DFT results

Q: What does DFT-PBE give for In₂Ga₂AlSb₂As₃ [Cm]?
A: The energy of mixing from In2Ga2AlSb5 and In2Ga2AlAs5 in the Cm structure is 4.306 meV/atom.